First-principles data

ωB97M-V//r²SCAN+rVV10 run on a-SiO2 with a surface OH coverage of 4.1 per nm², reaction O-[C5H13O2Si]* + HfI4 → O-HfI3* + [C5H13O2Si]I at a full inhibitor layer of trimethoxy(propyl)silane (bound by Si(nPr)(OMe)3 + H* → SiC5H13O2* + CH4O; 2.8 per nm²), less one molecule per cell,, 1.45 nm² cell (remark: not checked against measurements; one patch of a glass that a learned potential made; the slab has a lower form) finished: apparent activation energy relative to the separated reactants = 0.49 eV, activation barrier from the adsorbed state = 2.15 eV, reaction energy from the separated reactants to the adsorbed products = -0.73 eV, overall reaction energy, separated reactants to separated products = 0.48 eV